Calculated properties

Calculations on a (110) slab of ZrTi₂Fe₃ (P4/mmm, tetragonal) (6.3 Å thick film) with BEEF-vdW (remark: doubtful: it includes the strain energy of another functional's geometry) yield a surface energy of 2.29 J m⁻².
Calculations on a (001) slab of CoSn₄ (I4₁/acd, tetragonal) (5.8 Å thick film) with DFT-PBEsol yield a surface energy of 0.59 J m⁻².
Calculations on a (101̄0) slab of Pd₃Au₃Ga₂ (P6̄2m, hexagonal) (12.2 Å thick film) with PET-MAD-S 1.6 (machine-learned potential) yield a surface energy of 1.25 J m⁻².
With BEEF-vdW, we obtain for the (110) surface of Mg2Y3Ag (P4/mmm) (5.2 Å film) (remark: doubtful: it includes the strain energy of another functional's geometry) a surface energy of 1.03 J m⁻².
Calculations on the (11-20) surface of La2FeSnO6 (R-3) (5.8 Å film) with r²SCAN+rVV10 (remark: not the ground state; doubtful: it includes the strain energy of another functional's geometry) yield a surface energy of 1.16 J m⁻².
With PBEsol+D3, we obtain for a (100) slab of Al₂BP₂As (I4̄m2, tetragonal) (5.5 Å thick film) (remark: doubtful: it includes the strain energy of another functional's geometry) a surface energy of 1.13 J m⁻².
With DFT-PBEsol, we obtain for the (311) surface of L12 FePd3 (Pm-3m) (3.5 Å film) a surface energy of 2.06 J m⁻².
Calculations on a (100) slab of CsMgBi (P4/nmm, tetragonal) (12.5 Å thick film) with PET-MAD-S 1.6 (machine-learned potential) yield a surface energy of 0.37 J m⁻².